formula; space group; case; theory; remark; ω_max(Γ) [cm-1]
Ge6SiC; R3m; +1% uniaxial strain along [0001]; GGA-PBEsol; without LO-TO splitting; 716
CsNbO3; R3m; -; GGA-PBEsol; without LO-TO splitting; 638